Calculated properties

Zn-doped InAlP2 (P-4m2, 6.25% of In sites substituted, 6.8×10²⁰ cm⁻³), ordered alloy, periodically repeated neutral dopants, lattice constants fixed at the undoped r2SCAN values, no SOC / HSE06 on r²SCAN geometries (remark: not checked against measurements) / conduction valley energy at k = 0.21·Z (from Γ) relative to the CBM in the undoped host 0.136 eV / doping-induced change in the energy of the conduction valley at 0.21 of the way along Γ→Z relative to the CBM -0.010 eV / undoped-host energy of the conduction-band valley at R measured from the conduction band minimum 0.327 eV / shift on doping of the R conduction valley relative to the conduction band minimum -0.011 eV
InAlP2 (P-4m2) with 3.12% Te substitution for P (6.8×10²⁰ cm⁻³), ordered alloy, periodically repeated neutral dopants, lattice constants fixed at the undoped r2SCAN values, no SOC / LAK on r²SCAN geometries (remark: not checked against measurements) / conduction valley energy at k = 0.21·Z (from Γ) relative to the CBM in the undoped host 0.137 eV / doping-induced change in the energy of the conduction valley at 0.21 of the way along Γ→Z relative to the CBM 0.017 eV / undoped-host energy of the conduction-band valley at R measured from the conduction band minimum 0.323 eV / shift on doping of the R conduction valley relative to the conduction band minimum 0.019 eV